[r2SCAN] polar orthorhombic (Pca21) Hf0.5Zr0.5O2 with Y on 6.25% of the cation sites, Ga on 6.25% of the cation sites and compensating vacancies on 3.12% of the O sites, stress-free, one quasi-random Hf14Zr14Y2Ga2O62 cell, single domain, axis 1 the long one and 3 along the polarization as counted from fluorite (remark: not checked against measurements): elastic constant C44 = 74 GPa, elastic constant C55 = 58 GPa, elastic constant C66 = 91 GPa
[r2SCAN+rVV10] single Cr atom on Se-deficient freestanding monolayer GaSe, one Se atom removed from the top surface, adsorbed from below (remark: this method missed its lab check): height above the sheet's mid-plane = -3.83 Å
[optB88-vdW//rev-vdW-DF2] the reaction H2O* → OH* + H* on Rh(111) precovered with 7.0 Cl per nm², 1.01 nm² cell (remark: not checked against measurements): reaction energy (each species adsorbed separately) = 1.03 eV
[ωB97M-V//ωB97X-D3(BJ)] gaseous SiMe3(SMe), name: (methanethiolato)trimethylsilane: S 3p share of the orbital emptied by vertical ionization = 84 %, C 2p share of the orbital emptied by vertical ionization = 8 %, H 1s share of the orbital emptied by vertical ionization = 5 %, root-mean-square radius of the orbital emptied by vertical ionization = 1.6 Å
[PBEsol] Sb_3 on clean tetragonal W2N(001) (β-Mo2N structure), most stable isomer not lying flat on the surface (remark: the surface is metastable, as it has a lower form): shortest Sb-Sb distance within the cluster = 2.74 Å, shortest distance to a surface W atom = 2.80 Å, net Bader charge on the cluster = -0.34 e, net Hirshfeld spin moment on the cluster = 0.3 μB, adhesion energy against the free cluster frozen in this shape (positive if bound) = 4.20 eV
[PBEsol] 4H-SiC(0001) surface with each topmost Si atom terminated by one H, band of the bend of SiH bonded to three C (24 modes per cell), simulation cell of 1.0 nm² (remark: not checked against measurements; rough, from few k-points): infrared intensity (per cell, summed over both in-plane directions) = 7200 km/mol
[r2SCAN+rVV10] Si(100)(2×1)-Cl, one Cl atop each dimer atom, etch step (*Ge)2SiCl2 + Cl(g) → (*Ge)SiCl3 + *Ge• (Cl• breaking the Si-Ge back bond, from the Si side; once the site has reacted with 1 Cl2; Ge in place of two of the site's Si neighbours), cell area 1.18 nm² (remark: includes the strain of a crowded layer; the path was followed in a higher electronic state): length of the new Si-Cl bond in the product = 2.04 Å
[r2SCAN+SOC] tetragonal Al2 Ba1 Ge2 (space group I4/mmm, No. 139), crystal structure from r2SCAN: mean Fermi velocity = 5.08 ×10⁵ m/s
[r2SCAN ΔSCF] InGaZnO4 in the amorphous phase, O atom (neighbours Ga at 1.91 Å (which has 4 O), In at 2.21 Å (4 O), In at 2.33 Å (6 O), In at 2.42 Å (6 O); 1.95 Å from the defect) at an O vacancy (charge +2; the missing O was bonded to 3 In and 1 Zn; nearest metals In at 2.2 Å, Zn at 2.3 Å, In at 2.4 Å, In at 2.6 Å and Ga at 3.1 Å) (remark: not checked against measurements; a learned potential made the glass; without the cell's charged background, about 0.2 eV higher per unit of positive charge): core-level O 1s binding-energy shift (relative to its element's mean in the defect-free film) = 0.73 eV
[PBEsol (partly with r2SCAN force constants) + T-matrix and Boltzmann transport] cubic B1 N1 (space group F-43m, No. 216), F substituting for N, neutral point defects, number density 1·10²⁰ cm⁻³ (remark: the same calculation in r2SCAN missed its lab check; from a small supercell, whose images affect the defect strongly; rough, as a distortion around the defect is nearly unstable): lattice thermal conductivity at 300 K (free paths limited by boundaries to 20 nm) = 56.9 W/(m K), lattice thermal conductivity at 300 K (free paths limited by boundaries to 100 nm) = 139 W/(m K), lattice thermal conductivity at 300 K (free paths limited by boundaries to 1000 nm) = 252 W/(m K)
[RPBE//rev-vdW-DF2] the reaction CH4* → CH3* + H* on Al-terminated RuAl(100) precovered with 5.6 CH3 per nm², 1.07 nm² cell (remark: not checked against measurements; the layer rearranges into a higher form than its reference, and a lower one may exist): reaction energy (each species adsorbed separately) = 0.82 eV
[r2SCAN+rVV10] Pt(111) surface with an adatom, added Pt atom (originally bonded to 3 Pt) carrying 2 Cl and 1 NH3, cell area 1.67 nm² (remark: a state may be metastable; its electronic state is in doubt; r2SCAN+rVV10's magnetism here may be an artefact): Bader charge of the Pt atom = 0.39 e, total Bader charge of the ligands = -0.51 e, outward displacement of the Pt atom = 0.02 Å, length of the Pt atom's shortest bond to the surface = 2.51 Å, number of the Pt atom's remaining bonds to the surface = 3